| Crystal | Case | Method | Remark | Result |
|---|---|---|---|---|
| antiparallel bilayer of CdI₂-type ZnBr₂ on HfSe₂ with AbC BaC stacking | stacking listed bottom to top, anions in uppercase, layers strained to a common in-plane lattice constant | LDA | not checked against measurements | energy relative to AbC AcB stacking 13.23 meV per unit cell; interlayer spacing between the facing atomic planes 3.116 Å; electrostatic potential step (vacuum above minus below) 62.9 mV; interlayer shear mode of rigid layers 11.1 cm-1; interlayer breathing mode of rigid layers 27.9 cm-1 |
| an antiparallel bilayer of CdCl2 on ZrSe2 in AbC CbA stacking | sites lettered from the bottom, anions in capitals, strained to a common lattice | r2SCAN+rVV10 | not checked against measurements | energy relative to AbC AcB stacking 66.28 meV per unit cell; interlayer spacing between the facing atomic planes 3.705 Å; electrostatic potential step (vacuum above minus below) 74.4 mV |